Simulation summary

* Ni [Fm-3m], interstitial Br, ferromagnetic, another low site, Br next to 7 Ni, 1.52 Å from the nearest ideal Ni site: RPBE closest Br-Ni contact 2.13 angstrom